Simulation summary

Crystal & System & Functional & Remark & Result \\
\hline
clean Mo(110) & tetrakis(dimethylamido)hafnium adsorbed on a full inhibitor layer of acetic acid (bound by AcOH → C2H3O* + O* + ½ H2; 3.9 per nm²), less one molecule per cell,, 1.54 nm² of surface per supercell & transition-state theory on r²SCAN+rVV10 & not checked against measurements; with estimated vibrations & k$_B$ T² d ln k$_{des}$/dT for molecular desorption at 250 °C 1.86 eV; lg(A/s⁻¹) for desorption of the undissociated molecule, T = 250 °C 23.1; log10 of the first-order rate constant for molecular desorption in s⁻¹ at 150 °C 0.9; log10 of the first-order rate constant for molecular desorption in s⁻¹ at 250 °C 5.2; log10 of the first-order rate constant for molecular desorption in s⁻¹ at 350 °C 8.0 \\
non-crystalline SiO$_2$ with 4.1 surface OH groups per square nanometer & phenol adsorbed, 1.45 nm² of surface per supercell & transition-state theory on HSE06-D3(BJ)//r²SCAN+rVV10 & not checked against measurements; one patch of a glass that a learned potential made; the reference surface relaxed to a lower form; the slab has a lower form & k$_B$ T² d ln k$_{des}$/dT for molecular desorption at 250 °C 1.13 eV; log10 of the first-order rate constant for molecular desorption in s⁻¹ at 150 °C 4.7; log10 of the first-order rate constant for molecular desorption in s⁻¹ at 250 °C 7.2; log10 of the first-order rate constant for molecular desorption in s⁻¹ at 350 °C 9.0; log10 of the first-order rate constant for molecular desorption in s⁻¹ at 450 °C 10.2 \\
amorphous InGaZnO4 with 6.9 OH per nm² & MoO2Cl2 adsorbed on a full inhibitor layer of butanethiol (bound by BuSH + OH* → C4H9S* + H2O; 5.2 per nm²), less one molecule per cell,, 1.16 nm² cell & transition-state theory on HSE06-D3(BJ)//r²SCAN+rVV10 & not checked against measurements; one patch of a glass that a learned potential made; the slab has a lower form; with estimated vibrations & k$_B$ T² d ln k$_{des}$/dT for molecular desorption at 400 °C 0.65 eV; log10 of the first-order rate constant for molecular desorption in s⁻¹ at 250 °C 10.7; log10 of the first-order rate constant for molecular desorption in s⁻¹ at 400 °C 12.1; log10 of the first-order rate constant for molecular desorption in s⁻¹ at 550 °C 13.0 \\
TiN (100), bare & tetrakis(dimethylamido)molybdenum adsorbed on a full inhibitor layer of bis(dimethylamino)dimethylsilane (bound by SiMe2(NMe2)2 → SiC4H12N* + C2H6N*; 1.1 per nm²), less one molecule per cell,, 1.78 nm² of surface per supercell & transition-state theory on optB88-vdW//r²SCAN+rVV10 & not checked against measurements; with estimated vibrations & k$_B$ T² d ln k$_{des}$/dT for molecular desorption at 250 °C 2.90 eV; log10 of the first-order rate constant for molecular desorption in s⁻¹ at 150 °C -10.8; log10 of the first-order rate constant for molecular desorption in s⁻¹ at 250 °C -4.2; log10 of the first-order rate constant for molecular desorption in s⁻¹ at 350 °C 0.3 \\
non-crystalline HfO$_2$ with 6.7 surface OH groups per square nanometer & dimethylbis(methylcyclopentadienyl)hafnium adsorbed on a full inhibitor layer of butanethiol (bound by BuSH + OH* → C4H9S* + H2O; 3.3 per nm²), 1.19 nm² of surface per supercell & transition-state theory on ωB97M-V//r²SCAN+rVV10 & not checked against measurements; one patch of a glass that a learned potential made; with estimated vibrations & k$_B$ T² d ln k$_{des}$/dT for molecular desorption at 250 °C 0.85 eV; log10 of the first-order rate constant for molecular desorption in s⁻¹ at 150 °C 8.3; log10 of the first-order rate constant for molecular desorption in s⁻¹ at 250 °C 10.2; log10 of the first-order rate constant for molecular desorption in s⁻¹ at 350 °C 11.5 \\
amorphous Si3N4 with 4.3 NH2 and 4.3 NH per nm² & tetrakis(dimethylamido)hafnium adsorbed on a full inhibitor layer of CF3COOH (bound by CF3COOH + NH2* → C2O2F3* + NH3; 3.4 per nm²), less one molecule per cell,, 1.16 nm² cell & transition-state theory on r²SCAN+rVV10 & not checked against measurements; one patch of a glass that a learned potential made; the slab has a lower form; with estimated vibrations & k$_B$ T² d ln k$_{des}$/dT for molecular desorption at 250 °C 0.69 eV; lg(A/s⁻¹) for desorption of the undissociated molecule, T = 250 °C 19.1; log10 of the first-order rate constant for molecular desorption in s⁻¹ at 150 °C 10.9; log10 of the first-order rate constant for molecular desorption in s⁻¹ at 250 °C 12.5 \\
non-crystalline Al$_2$O$_3$ with 7.2 surface OH groups per square nanometer & MoO2Cl2 adsorbed on a full inhibitor layer of pyridine (bound by pyridine → pyridine*; 0.9 per nm²), 1.11 nm² of surface per supercell & transition-state theory on rev-vdW-DF2//r²SCAN+rVV10 & not checked against measurements; one patch of a glass that a learned potential made; the slab has a lower form; with estimated vibrations & k$_B$ T² d ln k$_{des}$/dT for molecular desorption at 400 °C 1.33 eV; log10 of the first-order rate constant for molecular desorption in s⁻¹ at 250 °C 4.4; log10 of the first-order rate constant for molecular desorption in s⁻¹ at 400 °C 7.3; log10 of the first-order rate constant for molecular desorption in s⁻¹ at 550 °C 9.1 \\
non-crystalline TiO$_2$ with 4.1 surface OH groups per square nanometer & (1-ethyl-1,4-cyclohexadiene)(ethylbenzene)ruthenium adsorbed, 1.46 nm² of surface per supercell & transition-state theory on r²SCAN+rVV10 & not checked against measurements; crowded by its periodic images; one patch of a glass that a learned potential made & k$_B$ T² d ln k$_{des}$/dT for molecular desorption at 250 °C 1.29 eV; lg(A/s⁻¹) for desorption of the undissociated molecule, T = 250 °C 18.3; log10 of the first-order rate constant for molecular desorption in s⁻¹ at 150 °C 2.9; log10 of the first-order rate constant for molecular desorption in s⁻¹ at 250 °C 5.9; log10 of the first-order rate constant for molecular desorption in s⁻¹ at 350 °C 7.8; log10 of the first-order rate constant for molecular desorption in s⁻¹ at 450 °C 9.2 \\